Simulation summary

When a Bi_Sn center (12-fold site) in Sn2Pt5 (No. 123) (12.5% Bi substitution) is calculated with SG4, the density of states N(E) averaged over approximately EF ± 0.4 eV is 0.309 states/eV per atom.
We ran vdW-DF-cx on a Ga_Co center (next to 1 Cu, 1 In and 6 Sb) in Co2Cu2In3Sb3 (No. 156) (1-in-6 replacement) and found that its density of states N(E) averaged over approximately EF ± 0.4 eV is 0.507 states/eV per atom.
When Sn2Ge5 (No. 2) is calculated with r2SCAN meta-GGA, the density of states N(E) averaged over approximately EF ± 0.4 eV is 0.055 states/eV per atom.
We ran HSEsol on CuCo2Nb2 (No. 127) and found that its density of states N(E) averaged over approximately EF ± 0.4 eV is 0.493 states/eV per atom.
We ran OFR2 on Y2Al (Pnma) and found that its density of states N(E) averaged over approximately EF ± 0.4 eV is 0.895 states/eV per atom.
We ran r2SCAN meta-GGA on a V_Se (q = 0) center (site 2 of 3) in Cr2CoSSe3 (No. 1) (calculated in a cell of 28 atoms) and found that its density of states N(E) averaged over approximately EF ± 0.4 eV is 0.457 states/eV per atom, its near-EF spin polarization is -10.31 %, its M_tot per cell is 1.124 μ_B and its largest local spin magnetic moment μ_spin is 2.895 μ_B.
We ran HISS on a Mo_Ti center in Al2Nb2Ti (No. 127) (1-in-6 replacement) and found that its density of states N(E) averaged over approximately EF ± 0.4 eV is 0.446 states/eV per atom.
We ran rMS-RPBEl on an Al_In center (11-fold site) in In5PtZr (No. 123) (1-in-20 replacement) and found that its density of states N(E) averaged over approximately EF ± 0.4 eV is 0.429 states/eV per atom.
When a S_P center (8-fold site) in WP2 (No. 12) (1-in-24 replacement) is calculated with DFT (PBEsol), the density of states N(E) averaged over approximately EF ± 0.4 eV is 0.309 states/eV per atom.
We ran r2SCAN meta-GGA on a Zr_Sc center (next to 1 Cu and 7 Pd) in CuPd2Sc3 (No. 164) (1-in-18 replacement) and found that its density of states N(E) averaged over approximately EF ± 0.4 eV is 0.691 states/eV per atom.
We ran HSE06 hybrid DFT on Ta substituting for Y in YPt2Cu (I4/mmm) (1 in 8) and found that its density of states N(E) averaged over approximately EF ± 0.4 eV is 0.267 states/eV per atom.
We ran r2SCAN+SOC on a neutral Zn vacancy (site 6 of 7) in CaPdZn11 (P-1) (26-atom cell) and found that its density of states N(E) averaged over approximately EF ± 0.4 eV is 0.317 states/eV per atom.
When Sn2TiS6 (No. 162) is calculated with rev-vdW-DF2 (remark: doubtful: the average over energy may be far from the value at the Fermi level itself, and can even change the other way), the density of states N(E) averaged over approximately EF ± 0.4 eV is 0.270 states/eV per atom.
When a Cd_Ga center in ordered BaGa0.5Al0.5 (No. 160) (1-in-7 replacement) is calculated with r2SCAN+SOC, the density of states N(E) averaged over approximately EF ± 0.4 eV is 0.803 states/eV per atom.
We ran OFR2 on a neutral Ir vacancy in SrCaIr2Si2 (P4mm) (24-atom cell) and found that its density of states N(E) averaged over approximately EF ± 0.4 eV is 0.504 states/eV per atom.
We ran r2SCAN meta-GGA on Al4CuRh3La2 (No. 115) and found that its density of states N(E) averaged over approximately EF ± 0.4 eV is 0.689 states/eV per atom.